{"formula": "3C-SiC", "sg": "F-43m", "case": "Ni on Si's site, 3C polytype, charge +1, spin 1/2, about C3v symmetry, nucleus: Ni with 4 C at 1.92 to 1.93 Å, part of the defect and with the most spin", "xc": "PBEsol on HSE06 geometries", "net unpaired spin inside the atomic Voronoi polyhedron [electrons]": 0.387}
{"formula": "baddeleyite-type HfO₂", "case": "substitutional rhodium impurity at the hafnium site (Rh_Hf), charge 0, spin 1/2, about C1 symmetry, nucleus: Rh with 6 O at 1.91 to 2.17 Å, part of the defect and with the most spin", "xc": "r2SCAN on HSE06 geometries", "net unpaired spin inside the atomic Voronoi polyhedron [electrons]": 0.696}